First-principles data

When Ti at the Σ27 (115) symmetric tilt grain boundary (tilt axis [1-10]) in fcc Cu (solute on the roomiest Cu site, 1.00 nm² of boundary per solute atom) is calculated with DFT (r2SCAN) (remark: this method missed its lab check), the energy of the segregated solute minus that of the solute on a substitutional site in bulk Cu is -0.41 eV.
When chlorine segregated at the Cu(001)∥TiN(001) coincidence interface (most compressed Cu site, solute density 1/0.83 nm⁻², coincidence cell 13:9, twist 33.7°, ε(TiN) = 1.5%, 1.5%) is calculated with DFT (r2SCAN) (remark: not checked against measurements; an idealized interface, with no sites tried inside the TiN), the energy of the segregated solute minus that of the solute on a substitutional site in bulk Cu is -0.52 eV.